DFT results

crystal  space group  method  heat of formation [eV per atom]
trigonal KNaPdC2  #164  r2SCAN+rVV10  0.02